Relaxed structures from a DFT study of Mg on In's site next to a vacancy of In in In2O3 (Ia-3)

They can include metastable forms and reference structures, such as a clean host or a free molecule. Learned potentials proposed many of the starting structures, and made any amorphous part.

A periodic cell (In62MgO96, net moment 2 μB), relaxed in HSE06:
159
Lattice="-10.1395 0 10.1395 -10.1395 0 -10.1395 0 -10.1395 -10.1395" pbc="T T T"
In -10.406 -10.05 -17.682
O -8.88 -9.021 -16.742
O -11.67 -8.948 -16.258
In -10.135 -7.583 -15.534
In -7.599 -9.793 -15.208
O -13.648 -8.931 -14.088
O -9.034 -8.57 -14.008
O -11.257 -6.651 -14
O -6.319 -9.027 -13.675
In -4.776 -10.094 -12.771
In -14.86 -10.13 -12.67
In -9.796 -10.131 -12.687
In -12.674 -7.599 -12.668
In -7.61 -7.597 -12.668
In -10.492 -5.069 -12.694
O -11.331 -9.027 -11.712
O -8.952 -6.181 -11.699
O -4.096 -8.645 -11.46
O -11.279 -3.471 -11.369
O -8.572 -8.953 -11.262
O -14.083 -8.57 -11.325
O -6.175 -6.661 -11.322
O -11.715 -6.24 -11.246
In -10.141 -7.599 -10.487
In -12.69 -4.667 -10.189
In -12.672 -9.798 -10.141
In -7.549 -5.473 -10.132
In -9.963 -2.706 -9.933
In -4.995 -7.71 -9.808
In -15.207 -7.601 -9.8
O -16.774 -8.955 -9.017
O -6.674 -8.973 -9.02
O -11.262 -8.568 -8.957
O -3.492 -6.254 -9.031
O -13.639 -6.217 -9.037
O -8.515 -3.929 -9.005
O -9.036 -6.631 -8.944
O -14.075 -3.47 -8.911
O -0.986 -8.616 -8.826
O -14.017 -9.017 -8.574
O -16.406 -6.186 -8.585
O -6.248 -6.221 -8.566
O -11.314 -3.781 -8.604
O -9.118 -1.18 -8.64
O -3.981 -8.93 -8.403
In -2.515 -7.661 -7.659
In -15.546 -10.134 -7.589
In -10.491 -10.137 -7.602
In -5.418 -10.125 -7.583
In -17.738 -7.597 -7.614
In -12.669 -7.601 -7.615
In -7.599 -7.611 -7.607
In -14.888 -5.107 -7.584
In -9.79 -5.07 -7.601
In -4.721 -5.095 -7.602
In -7.601 -2.538 -7.584
In -12.709 -2.668 -7.446
O -8.954 -9.02 -6.655
O -11.35 -6.14 -6.676
O -1.191 -6.206 -6.645
O -16.411 -3.959 -6.635
O -6.261 -3.954 -6.619
O -13.996 -1.168 -6.64
O -11.253 -1.547 -6.395
O -16.309 -8.563 -6.276
O -14.089 -6.647 -6.276
O -9.037 -3.489 -6.274
O -11.701 -8.936 -6.187
O -6.219 -8.56 -6.229
O -3.938 -6.623 -6.239
O -18.709 -6.269 -6.189
O -8.583 -6.252 -6.188
O -3.51 -3.862 -6.178
O -6.639 -1.197 -6.18
O -13.689 -3.935 -6.117
In -10.14 -7.603 -5.414
In -15.241 -2.532 -5.393
In -5.039 -2.525 -5.367
In -7.605 -9.78 -5.068
In -2.526 -5.427 -5.091
In -17.753 -4.738 -5.066
In -7.598 -4.734 -5.068
In -12.691 -0.319 -5.077
In -12.675 -5.463 -5.028
In -15.211 -7.596 -4.737
In -5.07 -7.587 -4.724
In -10.141 -2.541 -4.736
O -13.665 -8.942 -4.029
O -16.777 -6.269 -3.952
O -11.708 -3.862 -3.98
O -1.552 -3.921 -3.989
O -8.57 -1.199 -3.957
O -8.987 -8.561 -3.911
O -11.263 -6.631 -3.895
O -6.622 -6.247 -3.943
O -16.313 -3.525 -3.872
O -6.184 -3.488 -3.864
O -14.091 -1.555 -3.885
O -3.919 -1.577 -3.737
O -11.323 -1.115 -3.562
O -6.249 -9.017 -3.489
O -14.018 -6.212 -3.488
O -3.862 -6.154 -3.464
O -19.072 -3.962 -3.499
O -8.951 -3.961 -3.515
Mg -2.466 -2.679 -2.726
In -17.711 -2.537 -2.566
In -7.609 -2.54 -2.551
In -12.703 -7.68 -2.471
In -7.607 -7.61 -2.533
In -15.542 -5.096 -2.516
In -10.493 -5.103 -2.533
In -5.392 -5.049 -2.531
In -12.673 -2.537 -2.546
O -11.22 -8.919 -1.734
O -8.964 -6.22 -1.575
O -14.013 -3.946 -1.572
O -16.378 -1.13 -1.566
O -3.89 -3.764 -1.55
O -6.118 -1.168 -1.514
O -6.171 -6.624 -1.194
O -11.242 -3.487 -1.212
O -19.112 -1.586 -1.232
O -8.978 -1.562 -1.201
O -8.535 -8.972 -1.127
O -11.727 -6.251 -1.113
O -16.776 -3.888 -1.111
O -6.705 -3.924 -1.132
O -13.632 -1.193 -1.125
O -2.876 -0.936 -0.562
In -10.208 -7.703 -0.342
In -5.232 -2.689 -0.265
In -15.213 -2.541 -0.343
In -7.665 -5.469 -0.014
In -12.677 -4.725 0
In -17.743 -0.338 -0.021
In -7.604 -0.343 0.011
In -10.14 -2.54 0.341
O -2.162 -0.854 0.385
O -8.576 -3.888 1.111
O -11.713 -1.192 1.116
O -9.034 -6.658 1.182
O -14.109 -3.486 1.201
O -16.382 -1.561 1.198
O -6.214 -1.598 1.218
O -11.339 -3.946 1.563
O -8.962 -1.128 1.562
In -9.81 -5.089 2.519
In -12.681 -2.531 2.544
In -7.64 -2.54 2.558
O -14.02 -1.109 3.555
O -9.037 -3.519 3.88
O -11.255 -1.565 3.872
O -6.628 -1.19 3.955
In -12.639 -0.36 5.121
In -10.152 -2.547 5.424
O -8.56 -1.198 6.168
O -11.341 -1.187 6.653
In -9.813 0 7.561

A periodic cell (In62MgO96, charge -1, net moment 1 μB), relaxed in HSE06:
159
Lattice="-10.1395 0 10.1395 -10.1395 0 -10.1395 0 -10.1395 -10.1395" pbc="T T T"
In -10.439 -10.044 -17.712
O -8.894 -9.025 -16.747
O -11.68 -8.938 -16.262
In -10.138 -7.587 -15.54
In -7.598 -9.79 -15.207
O -13.649 -8.94 -14.094
O -9.028 -8.568 -14.009
O -11.257 -6.655 -14.003
O -6.303 -9.031 -13.668
In -14.863 -10.133 -12.675
In -9.787 -10.138 -12.69
In -4.74 -10.084 -12.734
In -12.673 -7.615 -12.674
In -7.599 -7.602 -12.663
In -10.489 -5.083 -12.695
O -11.329 -9.051 -11.713
O -8.949 -6.194 -11.704
O -4.094 -8.596 -11.462
O -11.243 -3.557 -11.379
O -8.568 -8.961 -11.264
O -14.087 -8.582 -11.326
O -6.184 -6.642 -11.316
O -11.716 -6.289 -11.247
In -10.138 -7.612 -10.488
In -12.687 -4.714 -10.186
In -12.671 -9.803 -10.14
In -7.572 -5.447 -10.132
In -10.073 -2.636 -9.918
In -4.999 -7.69 -9.804
In -15.208 -7.613 -9.797
O -16.776 -8.962 -9.014
O -6.682 -8.96 -9.022
O -11.256 -8.581 -8.954
O -13.633 -6.272 -9.037
O -3.496 -6.228 -9.028
O -8.554 -3.897 -9.024
O -9.039 -6.63 -8.948
O -14.129 -3.572 -8.905
O -0.985 -8.569 -8.82
O -14.017 -9.042 -8.57
O -16.406 -6.198 -8.577
O -6.259 -6.199 -8.566
O -11.335 -3.858 -8.597
O -9.11 -1.161 -8.631
O -4.005 -8.882 -8.377
In -2.519 -7.639 -7.656
In -5.423 -10.115 -7.587
In -17.746 -7.601 -7.616
In -12.668 -7.616 -7.608
In -7.602 -7.6 -7.607
In -14.884 -5.116 -7.582
In -9.805 -5.063 -7.614
In -4.727 -5.082 -7.598
In -12.745 -2.599 -7.568
In -7.617 -2.538 -7.598
O -8.955 -9.015 -6.652
O -11.345 -6.164 -6.669
O -1.193 -6.188 -6.636
O -16.413 -3.966 -6.627
O -6.266 -3.942 -6.618
O -14.02 -1.15 -6.637
O -11.27 -1.544 -6.418
O -16.311 -8.562 -6.272
O -14.086 -6.646 -6.271
O -9.041 -3.486 -6.275
O -11.7 -8.946 -6.18
O -6.227 -8.552 -6.225
O -3.942 -6.603 -6.233
O -18.71 -6.27 -6.187
O -8.584 -6.242 -6.192
O -3.514 -3.852 -6.175
O -6.644 -1.198 -6.182
O -13.666 -3.904 -6.149
In -10.141 -7.597 -5.41
In -15.227 -2.54 -5.403
In -5.037 -2.514 -5.352
In -7.606 -9.781 -5.065
In -2.529 -5.409 -5.075
In -17.75 -4.735 -5.065
In -7.598 -4.726 -5.067
In -12.694 -0.328 -5.096
In -12.672 -5.435 -5.048
In -10.146 -2.53 -4.754
In -15.205 -7.598 -4.73
In -5.07 -7.583 -4.724
O -13.652 -8.931 -4.021
O -16.773 -6.269 -3.952
O -11.703 -3.851 -3.977
O -1.562 -3.903 -3.97
O -8.563 -1.2 -3.955
O -8.983 -8.554 -3.91
O -11.261 -6.608 -3.899
O -6.622 -6.238 -3.938
O -16.31 -3.518 -3.869
O -6.179 -3.487 -3.862
O -14.089 -1.558 -3.885
O -3.911 -1.568 -3.717
O -11.32 -1.11 -3.574
O -6.249 -9.012 -3.487
O -14.014 -6.19 -3.498
O -3.865 -6.172 -3.467
O -19.066 -3.968 -3.504
O -8.947 -3.948 -3.515
In -9.814 -10.135 -2.564
Mg -2.436 -2.632 -2.619
In -17.724 -2.536 -2.557
In -12.697 -7.654 -2.472
In -7.606 -7.601 -2.529
In -15.543 -5.089 -2.516
In -10.486 -5.088 -2.535
In -5.38 -5.045 -2.517
In -12.671 -2.531 -2.549
In -7.591 -2.54 -2.537
O -11.2 -8.875 -1.754
O -8.952 -6.198 -1.572
O -14.012 -3.94 -1.57
O -3.868 -3.829 -1.559
O -16.383 -1.126 -1.565
O -6.117 -1.149 -1.518
O -6.168 -6.625 -1.189
O -11.24 -3.471 -1.211
O -19.127 -1.581 -1.225
O -8.973 -1.564 -1.198
O -8.529 -8.962 -1.12
O -11.721 -6.226 -1.111
O -16.775 -3.88 -1.111
O -6.663 -3.893 -1.112
O -13.632 -1.195 -1.126
O -2.954 -1.44 -0.468
In -10.204 -7.684 -0.341
In -5.122 -2.62 -0.275
In -15.215 -2.535 -0.344
In -7.639 -5.443 -0.012
In -12.676 -4.709 0.002
In -17.755 -0.344 -0.016
In -7.589 -0.348 0.011
In -10.135 -2.534 0.346
O -2.099 -1.438 0.512
O -8.574 -3.879 1.114
O -11.711 -1.195 1.121
O -9.022 -6.639 1.179
O -14.108 -3.47 1.205
O -16.382 -1.563 1.197
O -6.199 -1.589 1.218
O -11.337 -3.94 1.566
O -8.956 -1.124 1.565
In -9.806 -5.084 2.523
In -10.487 -0.001 2.545
In -12.68 -2.526 2.552
In -7.624 -2.539 2.554
In -15.552 -0.001 2.555
O -14.021 -1.104 3.569
O -9.035 -3.513 3.879
O -11.254 -1.567 3.876
O -6.633 -1.189 3.958
In -12.636 -0.365 5.139
In -10.157 -2.552 5.433
O -8.56 -1.196 6.173
O -11.326 -1.178 6.658

A periodic cell (In62MgO96, charge -3, net moment 1 μB), relaxed in HSE06:
159
Lattice="-10.1395 0 10.1395 -10.1395 0 -10.1395 0 -10.1395 -10.1395" pbc="T T T"
O -8.93 -9.008 -16.776
O -11.721 -8.877 -16.309
In -10.149 -7.598 -15.566
In -7.613 -9.793 -15.204
O -13.62 -8.954 -14.074
O -9.032 -8.564 -14.013
O -11.252 -6.625 -14.021
O -6.264 -9.021 -13.634
In -9.797 -10.137 -12.667
In -12.678 -7.6 -12.673
In -7.607 -7.594 -12.678
In -10.509 -5.05 -12.677
In -4.708 -10.132 -12.638
O -11.331 -9.009 -11.692
O -8.952 -6.171 -11.712
O -11.253 -3.473 -11.404
O -8.578 -8.936 -11.256
O -14.098 -8.578 -11.326
O -3.951 -8.559 -11.349
O -6.187 -6.632 -11.34
O -11.727 -6.25 -11.268
In -10.155 -7.575 -10.484
Mg -2.602 -9.739 -10.212
In -12.676 -9.791 -10.135
In -7.583 -5.423 -10.143
In -12.701 -4.69 -10.092
In -15.193 -7.594 -9.772
In -5.049 -7.627 -9.809
In -10.118 -2.612 -9.805
O -11.574 -1.033 -9.299
O -14.256 -3.682 -9.072
O -16.776 -8.951 -9.023
O -6.648 -8.936 -9.027
O -9.004 -6.648 -8.955
O -13.614 -6.329 -9.014
O -3.491 -6.257 -9.026
O -8.474 -3.879 -9.016
O -11.247 -8.577 -8.942
O -1.103 -8.644 -8.95
O -11.201 -4.079 -8.761
O -14.012 -9.062 -8.568
O -3.872 -9.021 -8.626
O -16.398 -6.197 -8.554
O -6.244 -6.196 -8.58
O -8.956 -1.127 -8.578
In -10.486 -10.138 -7.603
In -5.383 -10.129 -7.608
In -2.539 -7.654 -7.64
In -17.738 -7.597 -7.6
In -12.674 -7.612 -7.593
In -7.603 -7.604 -7.608
In -9.813 -5.065 -7.617
In -4.718 -5.084 -7.606
In -14.83 -5.014 -7.578
In -7.607 -2.537 -7.594
In -10.496 -0.013 -7.567
O -1.204 -6.173 -6.663
O -16.475 -3.946 -6.668
O -8.959 -9.015 -6.638
O -11.329 -6.196 -6.617
O -6.25 -3.962 -6.633
O -14.142 -0.933 -6.441
O -16.33 -8.589 -6.255
O -6.211 -8.547 -6.257
O -14.086 -6.717 -6.263
O -3.953 -6.646 -6.274
O -9.009 -3.521 -6.261
O -11.701 -8.958 -6.181
O -18.719 -6.256 -6.182
O -8.573 -6.264 -6.191
O -3.504 -3.879 -6.194
O -11.093 -1.39 -6.156
O -6.641 -1.199 -6.181
O -13.841 -4.009 -5.998
In -15.162 -2.502 -5.452
In -10.143 -7.598 -5.409
In -5.07 -2.542 -5.413
In -7.61 -9.797 -5.074
In -12.694 -5.406 -5.06
In -2.532 -5.423 -5.086
In -17.736 -4.699 -5.09
In -7.606 -4.732 -5.07
In -12.653 -0.381 -5.108
In -15.201 -7.613 -4.719
In -5.052 -7.633 -4.731
In -10.143 -2.521 -4.735
O -13.641 -8.957 -3.957
O -16.781 -6.257 -3.966
O -6.633 -6.27 -3.951
O -1.581 -3.867 -3.989
O -9.02 -8.57 -3.875
O -11.258 -6.64 -3.867
O -11.678 -3.884 -3.934
O -16.337 -3.479 -3.888
O -6.189 -3.507 -3.887
O -3.968 -1.556 -3.889
O -8.551 -1.186 -3.93
O -14.086 -1.595 -3.802
O -6.257 -9.035 -3.499
O -14.019 -6.212 -3.473
O -3.881 -6.198 -3.523
O -19.089 -3.955 -3.514
O -8.938 -3.955 -3.502
O -11.331 -1.124 -3.431
In -15.549 -5.055 -2.565
In -17.739 -2.528 -2.55
In -12.668 -7.623 -2.517
In -7.597 -7.613 -2.529
In -10.473 -5.079 -2.532
In -5.407 -5.068 -2.536
In -12.666 -2.543 -2.526
In -7.601 -2.536 -2.53
In -2.549 -2.501 -2.52
In -14.843 -0.016 -2.54
O -11.337 -9.02 -1.571
O -8.94 -6.202 -1.561
O -14.011 -3.966 -1.556
O -3.866 -3.948 -1.645
O -16.398 -1.112 -1.56
O -6.273 -1.113 -1.57
O -6.174 -6.644 -1.189
O -11.247 -3.513 -1.181
O -19.146 -1.587 -1.193
O -9.024 -1.563 -1.184
O -8.562 -8.959 -1.114
O -11.692 -6.261 -1.102
O -16.764 -3.877 -1.134
O -6.653 -3.884 -1.137
O -13.64 -1.204 -1.074
O -3.506 -1.166 -1.101
In -10.158 -7.647 -0.332
In -15.211 -2.537 -0.346
In -5.045 -2.523 -0.334
In -7.587 -5.418 0.009
In -12.67 -4.73 0
In -17.752 -0.358 0.007
In -7.599 -0.338 0.001
In -10.141 -2.532 0.344
O -8.586 -3.878 1.103
O -11.709 -1.194 1.117
O -9.028 -6.64 1.19
O -14.1 -3.504 1.196
O -16.322 -1.569 1.2
O -6.204 -1.541 1.187
O -11.341 -3.946 1.566
O -8.963 -1.111 1.558
In -9.799 -5.069 2.53
In -12.679 -2.535 2.531
In -7.611 -2.524 2.528
In -15.561 -0.002 2.536
O -14.023 -1.125 3.499
O -9.068 -3.498 3.863
O -11.267 -1.565 3.868
O -6.715 -1.191 3.943
In -12.686 -0.345 5.068
In -10.153 -2.537 5.414
O -8.598 -1.183 6.198
O -11.342 -1.108 6.617
In -9.821 -0.002 7.625

A periodic cell (In62MgO96, net moment 2 μB), relaxed in DD-r2SCAN (23.2% exact exchange):
159
Lattice="-10.079 0 10.079 -10.079 0 -10.079 0 -10.079 -10.079" pbc="T T T"
In -10.348 -9.993 -17.576
O -8.827 -8.971 -16.643
O -11.601 -8.891 -16.157
In -10.074 -7.537 -15.441
In -7.554 -9.734 -15.115
O -13.567 -8.874 -14.004
O -8.981 -8.517 -13.92
O -11.186 -6.612 -13.912
O -6.282 -8.977 -13.587
In -4.743 -10.037 -12.69
In -14.774 -10.067 -12.591
In -9.739 -10.07 -12.609
In -12.599 -7.552 -12.591
In -7.564 -7.551 -12.588
In -10.429 -5.037 -12.616
O -11.266 -8.975 -11.64
O -8.897 -6.14 -11.626
O -4.072 -8.593 -11.387
O -14.002 -8.516 -11.257
O -6.135 -6.62 -11.253
O -11.213 -3.448 -11.302
O -8.522 -8.897 -11.19
O -11.645 -6.203 -11.174
In -10.081 -7.553 -10.422
In -12.597 -9.738 -10.078
In -7.504 -5.438 -10.069
In -12.614 -4.639 -10.126
In -9.905 -2.687 -9.875
In -4.964 -7.662 -9.746
In -15.118 -7.554 -9.741
O -16.675 -8.898 -8.964
O -6.634 -8.914 -8.966
O -13.559 -6.179 -8.983
O -3.472 -6.215 -8.977
O -8.463 -3.902 -8.951
O -11.193 -8.515 -8.898
O -8.986 -6.59 -8.886
O -13.992 -3.447 -8.853
O -0.98 -8.563 -8.772
O -11.247 -3.759 -8.553
O -9.061 -1.171 -8.587
O -13.933 -8.964 -8.52
O -6.212 -6.18 -8.51
O -16.312 -6.144 -8.533
O -3.952 -8.882 -8.352
In -10.428 -10.074 -7.555
In -17.634 -7.551 -7.568
In -12.595 -7.554 -7.566
In -7.554 -7.563 -7.559
In -2.5 -7.613 -7.612
In -4.693 -5.063 -7.555
In -9.733 -5.037 -7.555
In -15.452 -10.073 -7.542
In -5.386 -10.065 -7.536
In -14.801 -5.074 -7.537
In -7.556 -2.521 -7.537
In -12.633 -2.65 -7.401
O -8.899 -8.968 -6.613
O -1.185 -6.166 -6.605
O -11.287 -6.098 -6.634
O -16.317 -3.936 -6.595
O -6.226 -3.931 -6.578
O -13.912 -1.159 -6.599
O -11.184 -1.539 -6.354
O -16.211 -8.512 -6.238
O -6.179 -8.509 -6.192
O -14.01 -6.607 -6.238
O -3.916 -6.585 -6.203
O -8.986 -3.466 -6.237
O -11.633 -8.879 -6.145
O -18.597 -6.233 -6.149
O -8.534 -6.216 -6.146
O -13.609 -3.909 -6.077
O -3.488 -3.836 -6.137
O -6.599 -1.192 -6.138
In -10.081 -7.556 -5.378
In -15.15 -2.517 -5.359
In -5.009 -2.509 -5.333
In -2.511 -5.394 -5.059
In -7.561 -9.722 -5.036
In -12.603 -5.429 -4.995
In -17.648 -4.71 -5.033
In -7.554 -4.704 -5.036
In -12.619 -0.315 -5.046
In -15.122 -7.551 -4.705
In -5.04 -7.541 -4.695
In -10.082 -2.523 -4.707
O -13.583 -8.886 -4.004
O -1.542 -3.896 -3.966
O -11.641 -3.835 -3.959
O -8.938 -8.509 -3.882
O -11.196 -6.592 -3.866
O -16.678 -6.234 -3.928
O -6.583 -6.21 -3.921
O -14.012 -1.544 -3.858
O -8.52 -1.193 -3.935
O -16.212 -3.505 -3.845
O -6.146 -3.466 -3.837
O -3.897 -1.57 -3.712
O -6.215 -8.964 -3.466
O -13.934 -6.172 -3.463
O -18.955 -3.94 -3.475
O -8.898 -3.938 -3.491
O -11.259 -1.103 -3.538
O -3.836 -6.113 -3.442
Mg -2.452 -2.662 -2.708
In -12.628 -7.631 -2.453
In -7.563 -7.562 -2.517
In -15.45 -5.064 -2.497
In -10.432 -5.069 -2.517
In -5.359 -5.016 -2.514
In -17.605 -2.519 -2.549
In -12.599 -2.519 -2.529
In -7.564 -2.523 -2.534
O -11.16 -8.872 -1.719
O -8.91 -6.178 -1.566
O -13.929 -3.922 -1.561
O -16.284 -1.117 -1.554
O -3.867 -3.74 -1.539
O -6.085 -1.159 -1.502
O -6.131 -6.583 -1.188
O -11.173 -3.463 -1.206
O -19.001 -1.573 -1.225
O -8.928 -1.55 -1.194
O -8.485 -8.912 -1.115
O -11.658 -6.213 -1.102
O -16.678 -3.86 -1.099
O -6.666 -3.897 -1.122
O -13.552 -1.186 -1.113
O -2.879 -0.931 -0.522
In -10.149 -7.653 -0.339
In -5.199 -2.669 -0.259
In -15.124 -2.522 -0.337
In -7.62 -5.433 -0.013
In -12.602 -4.694 0.002
In -17.639 -0.333 -0.018
In -7.557 -0.338 0.012
In -10.079 -2.522 0.339
O -2.121 -0.874 0.386
O -8.524 -3.859 1.104
O -11.643 -1.185 1.108
O -8.984 -6.616 1.177
O -14.027 -3.462 1.199
O -6.174 -1.586 1.216
O -16.281 -1.549 1.195
O -11.273 -3.922 1.556
O -8.906 -1.115 1.554
In -9.752 -5.057 2.506
In -12.604 -2.515 2.532
In -7.597 -2.522 2.546
O -13.933 -1.098 3.536
O -11.183 -1.554 3.849
O -8.987 -3.498 3.857
O -6.591 -1.184 3.937
In -12.562 -0.356 5.093
In -10.092 -2.532 5.394
O -8.509 -1.193 6.13
O -11.276 -1.178 6.618
In -9.755 -0.001 7.52

A periodic cell (In62MgO96, charge -1, net moment 1 μB), relaxed in DD-r2SCAN (23.2% exact exchange):
159
Lattice="-10.079 0 10.079 -10.079 0 -10.079 0 -10.079 -10.079" pbc="T T T"
In -10.382 -9.987 -17.608
O -8.841 -8.977 -16.65
O -11.612 -8.882 -16.163
In -10.077 -7.543 -15.448
In -7.552 -9.732 -15.115
O -13.568 -8.884 -14.012
O -8.976 -8.517 -13.923
O -11.186 -6.616 -13.918
O -6.265 -8.982 -13.582
In -4.707 -10.027 -12.654
In -14.776 -10.072 -12.598
In -12.597 -7.569 -12.598
In -7.552 -7.557 -12.586
In -10.425 -5.052 -12.619
O -11.264 -8.998 -11.642
O -8.893 -6.154 -11.633
O -4.071 -8.545 -11.39
O -14.005 -8.529 -11.26
O -11.176 -3.531 -11.312
O -8.517 -8.905 -11.193
O -6.144 -6.602 -11.248
O -11.646 -6.251 -11.177
In -10.077 -7.566 -10.424
In -12.596 -9.744 -10.078
In -7.528 -5.412 -10.07
In -12.611 -4.685 -10.125
In -10.016 -2.616 -9.858
In -15.118 -7.567 -9.738
In -4.968 -7.641 -9.743
O -16.676 -8.906 -8.962
O -6.642 -8.902 -8.969
O -13.552 -6.234 -8.985
O -3.475 -6.19 -8.976
O -8.503 -3.871 -8.972
O -11.186 -8.528 -8.897
O -8.988 -6.59 -8.89
O -14.046 -3.547 -8.851
O -0.978 -8.516 -8.768
O -9.051 -1.152 -8.578
O -13.931 -8.989 -8.518
O -16.311 -6.158 -8.527
O -6.223 -6.158 -8.512
O -11.269 -3.837 -8.544
O -3.976 -8.833 -8.325
In -17.642 -7.557 -7.571
In -12.594 -7.57 -7.561
In -7.557 -7.553 -7.56
In -2.503 -7.59 -7.61
In -9.748 -5.032 -7.569
In -4.699 -5.049 -7.552
In -7.572 -2.522 -7.552
In -5.391 -10.056 -7.541
In -14.796 -5.085 -7.537
In -12.669 -2.581 -7.523
O -8.899 -8.963 -6.611
O -11.28 -6.124 -6.628
O -1.187 -6.149 -6.596
O -16.318 -3.944 -6.588
O -6.23 -3.92 -6.579
O -13.936 -1.142 -6.597
O -11.2 -1.536 -6.378
O -16.213 -8.511 -6.236
O -6.187 -8.501 -6.19
O -14.006 -6.608 -6.234
O -3.92 -6.565 -6.199
O -8.534 -6.207 -6.15
O -8.99 -3.465 -6.239
O -11.631 -8.89 -6.139
O -18.597 -6.235 -6.148
O -13.585 -3.879 -6.11
O -3.492 -3.827 -6.134
O -6.603 -1.193 -6.141
In -10.082 -7.551 -5.375
In -15.137 -2.525 -5.369
In -5.006 -2.499 -5.319
In -12.621 -0.324 -5.065
In -7.561 -9.723 -5.034
In -12.598 -5.402 -5.017
In -2.514 -5.377 -5.044
In -17.644 -4.708 -5.034
In -7.554 -4.697 -5.037
In -15.115 -7.554 -4.7
In -5.04 -7.537 -4.697
In -10.087 -2.513 -4.727
O -13.57 -8.876 -3.998
O -11.635 -3.825 -3.956
O -8.933 -8.504 -3.883
O -11.193 -6.569 -3.872
O -16.674 -6.235 -3.929
O -6.583 -6.202 -3.917
O -1.551 -3.879 -3.949
O -14.01 -1.548 -3.859
O -8.514 -1.194 -3.934
O -16.21 -3.499 -3.843
O -6.141 -3.466 -3.837
O -3.889 -1.562 -3.693
O -11.257 -1.098 -3.551
O -6.214 -8.96 -3.466
O -13.929 -6.151 -3.475
O -18.949 -3.948 -3.48
O -8.893 -3.925 -3.493
O -3.839 -6.132 -3.445
Mg -2.421 -2.616 -2.604
In -9.754 -10.075 -2.546
In -12.622 -7.605 -2.456
In -7.561 -7.554 -2.514
In -15.45 -5.059 -2.499
In -10.424 -5.055 -2.52
In -5.348 -5.012 -2.502
In -17.617 -2.521 -2.541
In -12.596 -2.514 -2.534
In -7.546 -2.523 -2.521
In -9.731 0.001 -2.535
O -11.137 -8.825 -1.744
O -8.897 -6.157 -1.563
O -13.928 -3.917 -1.56
O -16.288 -1.115 -1.554
O -3.844 -3.802 -1.55
O -6.084 -1.14 -1.508
O -6.127 -6.584 -1.185
O -11.171 -3.447 -1.206
O -19.015 -1.57 -1.219
O -8.923 -1.553 -1.192
O -8.478 -8.903 -1.11
O -11.651 -6.188 -1.102
O -16.675 -3.854 -1.1
O -6.624 -3.867 -1.103
O -13.551 -1.188 -1.115
O -2.934 -1.422 -0.454
In -10.144 -7.634 -0.34
In -5.091 -2.601 -0.272
In -15.125 -2.517 -0.34
In -7.592 -5.409 -0.012
In -12.6 -4.678 0.002
In -17.651 -0.34 -0.014
In -7.542 -0.344 0.01
In -10.074 -2.517 0.343
O -2.077 -1.426 0.522
O -8.522 -3.852 1.105
O -11.641 -1.188 1.112
O -8.971 -6.599 1.172
O -14.025 -3.447 1.201
O -16.28 -1.552 1.193
O -6.159 -1.578 1.215
O -11.27 -3.917 1.558
O -8.899 -1.113 1.555
In -9.748 -5.053 2.507
In -12.603 -2.51 2.539
In -7.58 -2.523 2.54
In -15.457 -0.002 2.541
In -10.423 0 2.53
O -13.933 -1.094 3.549
O -8.984 -3.494 3.855
O -11.181 -1.557 3.852
O -6.595 -1.185 3.939
In -12.559 -0.362 5.11
In -10.095 -2.538 5.401
O -8.508 -1.192 6.134
O -11.259 -1.17 6.619
